Q: What does r2SCAN+rVV10 give for cubic GaAs (110) on an orthorhombic Na2PtO2 (001) substrate?
A: The work of separation (WoS) is 0.362 J/m², the shortest interatomic distance across the interface is 3.14 Å and the interface dipole potential step ΔV is 1.11 eV.

Task: estimate the r2SCAN+rVV10 with HSE06 band edges result for P63/mmc BN(0001) on F-43m AlSb(110).
Answer: E_v(film) - E_v(substrate) -1.72 eV and E_c(film) - E_c(substrate) 2.25 eV

Q: What does r2SCAN meta-GGA give for tetragonal Er2OsIr(112) (#123)?
A: The specific surface energy is 1.82 J/m².

Q: What does r2SCAN+rVV10 give for hexagonal TaB2 (0001) on a hexagonal AlN (0001)B substrate, coincidence cell 2?
A: The shortest interatomic distance across the interface is 2.06 Å and the interface dipole potential step ΔV is -0.486 eV.